Calculated properties

When a neutral gold vacancy (site 2 of 2) in LiAgAu₂I₈ [P1̄, No. 2] (24-site supercell) is calculated with PBEsol+D3(BJ), the calculated energy gap between occupied and unoccupied states is 0.000 eV. When Nb6AlGa [Pm-3] is calculated with LDA, the density of states within about 0.4 eV of the Fermi energy is 1.265 states/eV per atom.